crystal; case; theory; remark; isotropic ²⁷Al HFCC [MHz]; axial part b of the aluminum-27 hyperfine interaction (A∥ = A_iso + 2b) [MHz]
wurtzite aluminium nitride; Zr_Al, charge 0, spin 1/2, about Cs symmetry, nucleus: Al with 4 N at 1.85 to 1.90 Å, 3.2 Å from the atom with the most spin, mean of 2 alike; r2SCAN on HSE06 geometries; the isotropic part lacks core polarization; 20.4; 1.36